First-principles data

Within HSE06-D3(BJ)//r2SCAN+rVV10, a neutral C atom on Si's site in clean Si(001)-2×1 whose outermost atomic layer is Ge (cell cross-section 2.36 nm² parallel to the surface) (remark: r2SCAN+rVV10 missed its lab check) is found to have a ΔE<sub>seg</sub> (L9 → L2), <0 favourable of -0.06 eV, an E<sub>seg</sub>, 9th → 3rd layer, between dimer rows (negative if favorable) of 0.21 eV, a segregation energy from the ninth to the third atomic layer (under a dimer row), negative if favourable of -0.58 eV, a ΔE<sub>seg</sub> (L9 → L4, trough site between dimer rows), <0 favourable of 0.17 eV, a ΔE(9→4) under a dimer row, negative when favorable of -0.57 eV and a ΔE<sub>seg</sub> (L9 → L6), <0 favourable of -0.06 eV.
A neutral P atom on Si's site in clean Si(001)-2×1 whose outermost atomic layer is As (cell cross-section 2.36 nm² parallel to the surface) was studied in r2SCAN+rVV10 (remark: this method missed its lab check), where its ΔE<sub>seg</sub> (L9 → L2), <0 favourable equals 0.36 eV, its E<sub>seg</sub>, 9th → 3rd layer, between dimer rows (negative if favorable) equals 0.30 eV, its segregation energy from the ninth to the third atomic layer (under a dimer row), negative if favourable equals -0.23 eV, its ΔE<sub>seg</sub> (L9 → L4, trough site between dimer rows), <0 favourable equals 0.20 eV, its ΔE(9→4) under a dimer row, negative when favorable equals -0.13 eV and its ΔE<sub>seg</sub> (L9 → L6), <0 favourable equals 0.01 eV.
A neutral As atom on Si's site in clean Si(001)-2×1 whose outermost atomic layer is Sb (cell cross-section 2.36 nm² parallel to the surface) was studied in RPBE//r2SCAN+rVV10 (remark: r2SCAN+rVV10 missed its lab check), where its ΔE<sub>seg</sub> (L9 → L2), <0 favourable equals -0.11 eV, its E<sub>seg</sub>, 9th → 3rd layer, between dimer rows (negative if favorable) equals 0.09 eV, its ΔE<sub>seg</sub> (L9 → L4, trough site between dimer rows), <0 favourable equals 0.07 eV, its ΔE(9→4) under a dimer row, negative when favorable equals 0.00 eV and its ΔE<sub>seg</sub> (L9 → L6), <0 favourable equals -0.01 eV.